Calculated properties

[HSE06] Sc2InGaN4 in P4mm: computed minimum direct band gap = 1.599 eV
[RS-DDH] LuNaCs2I6 in Fm-3m, cubic: computed minimum direct band gap = 5.406 eV
[DD-PBE0] potassium hexafluoroarsenate(V) (KAsF6) in R-3, rhombohedral, +3% axial strain along [0001] at fixed cross-section: computed minimum direct band gap = 12.44 eV
[DD-r²SCANH] Ag2CdZrS4 in I-42m, -1% biaxial strain in the (100) plane: computed minimum direct band gap = 2.900 eV
[PBEsol+D3] Cu2SrO2 in I41/amd, tetragonal: computed minimum direct band gap = 1.600 eV [lab value: band gap = 3.3 eV (tetragonal, direct)]
[LDA] Bi3Mg4K2Cs2Sb in I4mm, tetragonal: computed minimum direct band gap = 0.707 eV
[HSE12s] Zn2Mg3Te5 in I-4m2, tetragonal, +2.25% axial strain along [001] at fixed cross-section: computed minimum direct band gap = 2.568 eV
[HSE06] AlScBeSe4 in I-4, tetragonal: computed minimum direct band gap = 3.248 eV
[HSE06] potassium orthotungstate (K2WO4) in Fd-3m, cubic: computed minimum direct band gap = 6.656 eV
[GW (G₀W₀@LDA)] rock-salt strontium monoxide in Fm-3m, cubic, P = 16 GPa: computed minimum direct band gap = 5.239 eV [lab value: SrO (NaCl type, Fm-3m) at ambient pressure: smallest direct gap = 5.79 eV (single crystal, 2 K, direct gap at X point)]
[HSE06] InGa2BP4 in R3m, +1% biaxial strain in the (0001) plane, other dimensions held: computed minimum direct band gap = 0.825 eV, energy relative to the unstrained structure = 2.455 meV per atom, avg. in-plane stress (+ = tension) = 1.987 GPa
[PBE0] tetragonal double perovskite GaSr2SbO6: computed minimum direct band gap = 3.958 eV